Calculated properties

According to r²SCAN, V2Au (C2/m) (-2.4% strain along [001], no Poisson relaxation) has a minimum optical phonon frequency ω_min at the Γ point (imaginary modes negative) of 102.2 cm⁻¹.

At the HSE level, HfPtGe2 (P4/nmm) (with the lattice vectors of HfCoGe2) shows a minimum optical phonon frequency ω_min at the Γ point (imaginary modes negative) of 77.20 cm⁻¹.

According to HSE, TaAl2 (P6/mmm) (with the lattice vectors of ZrAl2) has a minimum optical phonon frequency ω_min at the Γ point (imaginary modes negative) of -29.97 cm⁻¹.

According to HSE, Hf4NiAl (I422) has a minimum optical phonon frequency ω_min at the Γ point (imaginary modes negative) of 27.49 cm⁻¹.